Simulation summary

Compound & Case & Theory & Remark & Band position (harmonic approximation) [cm^-1] \\
\hline
α-cristobalite SiO2(101) with 4.9 single silanols per nm² & band of the Si-O stretch of OH bonded to Mo and Si (one mode per cell) at the reacting site after the step O-MoOCl3* + H → O-MoOCl2* + HCl (earlier: MoOCl4 binds at O-H and loses Cl as HCl), 1.6 nm² cell & rev-vdW-DF2 & such values missed their lab check in r2SCAN+rVV10; the product may have lower forms; less sure, as it couples to atoms that were held & 807 \\
β-Si3N4(0001) with 6.0 NH2/nm² and 6.0 NH/nm² & band of the less bonded N-H stretch of hydrogen-bonded NH2 bonded to Hf and Si (one mode per cell) at the reacting site before the step N-HfCl3* + N2H4 → N-HfCl2(NHNH2)* + HCl (earlier: HfCl4 binds at N-H and loses Cl as HCl), cell covering 1.5 square nanometres & rev-vdW-DF2 & such values missed their lab check in r2SCAN+rVV10 & 3365 \\